Within rev-vdW-DF2, an ordered monolayer of the alcohol C8H18O (R-OH → RO* + H*, R = octyl, H* on a surface anion) on bare hexagonal La2O3(0001) (4.99 molecules per nm², 2 per cell) (remark: not checked against measurements; includes a rearrangement of the surface) is found to have a per-molecule reaction energy ΔEr (from the uncoated surface and gaseous reactant, ΔEr < 0 favorable) of -1.64 eV and an energy change per unit area on reaction of the gas with the uncoated surface (negative if energy is released) of -8.2 eV/nm².
Within r2SCAN meta-GGA, In on Ta's site in Ta2C (P-3m1) is found to have an In Bader charge of 0.25 e, an In magnetic moment of 0 Bohr magnetons, a relaxation volume of 3.2 Å^3, a nearest In–C separation of 2.46 Å and a nearest In–Ta separation of 2.86 Å.
Within r²SCAN on r²SCAN+rVV10 geometries, a C atom (bonded to H, 2 C and Ru; one of 4 alike) of intact adsorbed (2,4-dimethylpentadienyl)(ethylcyclopentadienyl)ruthenium on Mo(110) (clean surface) (adsorption density 0.89 nm⁻²) (remark: partly dissociated, with a bond stretched by over 18%) is found to have an atoms-in-molecules (AIM) charge on C in the ground state of -0.08 e and a spread of initial-state C 1s binding-energy shifts over like sites (maximum minus minimum) of 0.33 eV.
Within r2SCAN meta-GGA, an H atom (neighbours Zn at 1.66 Å (which has 3 O), Zn at 1.71 Å (3 O); nearest O at 2.68 and 2.96 Å) at an O vacancy holding one H (charge +1; as H on metal; the missing O was bonded to 4 Zn; nearest metals Zn at 1.7 Å, Zn at 1.9 Å, Zn at 2.1 Å, Zn at 2.4 Å and Zn at 3.4 Å) in amorphous Ga-Zn oxide (Ga:Zn = 1:2) (remark: such values missed their lab check, which had only other elements; a learned potential made the glass) is found to have a ²H quadrupole coupling C_Q (eQV_zz/h) of 0.051 MHz and a quadrupole asymmetry parameter η of 0.71.
The reaction Ge-Ge + H2S → Ge-SH + H-Ge of one molecule with one Ge-Ge bond in GeSe with an amorphous structure (on average for 3 bonds taken as representative) was studied in rev-vdW-DF2 on r²SCAN+rVV10 geometries (remark: the same calculation in r2SCAN+rVV10 missed its lab check on reaction energies; a learned potential made the glass; many such bonds gave no path; at some sites the attacked bond doesn't fully break; at some sites it includes a lasting rearrangement of the glass), where its reaction energy ΔE referenced to the isolated molecule and the bare glass, negative if favorable equals 0.79 eV.
Within r²SCAN+rVV10, the reaction Na-O + NH3 → Na-NH2 + H-O of one molecule with one Na-O bond in amorphous Na2Si2O5 (at one 2.2 Å bond picked for a low transition state and for a low product, with the attacked Na bonded to 3 O, and the leaving O to 1 Si and 2 Na at angles of 87° and 145° to the bond) (remark: not checked against measurements; a learned potential made the glass; other bonds change too; the search is unsure in glasses with a metal; includes a lasting rearrangement of the glass) is found to have an energy of the molecular precursor state relative to the gas-phase molecule plus the empty glass of -0.65 eV.
gaseous MoCl2(CO)3 (name: tricarbonyldichloromolybdenum) was studied in G0W0@ωB97X-D3(BJ)//ωB97X-D3(BJ) (remark: not checked against measurements; a ground state's spin is unsure), where its ionization energy of occupied level 13, counted from the highest, degenerate levels grouped equals 19.5 eV, its ionization energy of occupied level 14, counted from the highest, degenerate levels grouped equals 20.0 eV, its ionization energy of occupied level 15, counted from the highest, degenerate levels grouped equals 24.4 eV and its ionization energy of occupied level 16, counted from the highest, degenerate levels grouped equals 35.6 eV.
Within PBEsol ΔSCF on r²SCAN+rVV10 geometries, a C atom (in a molecule with no bond to the surface; bonded to H and 2 C; one of 5 alike) of intact adsorbed PhSH on a-SiO2 with OH coverage of 4.1 nm⁻² (adsorption density 0.69 nm⁻²) (remark: not checked against measurements; one small patch, and a learned potential made the glass; the surface is metastable, as it has a lower form) is found to have a core-level C 1s binding-energy shift (relative to C bonded to H and 2 C in gaseous PhSH, a mean over 5 such atoms) of -0.70 eV.
A surface Co atom (bonded to 2 H and 9 Co; 0.1 Å above the adsorbate-free surface's top heavy atom) beside the adsorbed product of the step H2 → H* + H* (H2 dissociates at a bond to H) on Co(0001) (clean surface) (adsorption density 1.19 nm⁻²) was studied in RPBE ΔSCF on r²SCAN+rVV10 geometries (remark: the product may have lower forms; about the mean of a spin-split line), where its Co 2p3/2 chemical shift referenced to the substrate's own Co 2p3/2 line equals -0.15 eV.
the aqueous oxidation of the Si-H bond of SiH(GeH3)2-H (a cluster model of SiGe) by H2O2 with HCl (3 further explicit waters, etchant at 1 mol/L, its parts already together, one-step oxidation) was studied in ωB97M-V/SMD//B3LYP-D4 (remark: this method missed its lab check), where its electronic energy of the pre-reaction complex with respect to the separated reactants equals -18.4 kJ/mol and its electronic energy of the post-reaction complex with respect to the separated reactants equals -459.7 kJ/mol.
Within PW6B95-D3(BJ)//ωB97X-D3(BJ), the gas-phase silylation Ni(dmap)2 + SiH2Cl2 → Ni(SiHCl2)(dmap) + Hdmap (Hdmap: 1-dimethylamino-2-propanol, dmap: 1-dimethylamino-2-propoxide) (remark: not checked against measurements) is found to have a ΔHTS (T = 298 K, triplet, step 2/2, rel. to separated reactants) of 43.8 kJ/mol.
Within PBEsol ΔSCF on r²SCAN+rVV10 geometries, a C atom (bonded to 3 H and C) of intact adsorbed EtOH on bare (101) surface of anatase TiO2 (adsorption density 0.86 nm⁻²) (remark: not checked against measurements) is found to have a ΔEB(C 1s) vs. CH3CH2OH(g) (C atom bonded to 3 H atoms and to C) of -0.40 eV.